Simulation summary

compound, space group, method, L* (CIELAB colour), color coordinate a*, b* value, CIELAB chroma C*
YPd7P2, I4/mmm, r²SCAN, 78, -1, 4, 4
MgPdCuAu, Pmmm, r²SCAN, 83, 4, 7, 8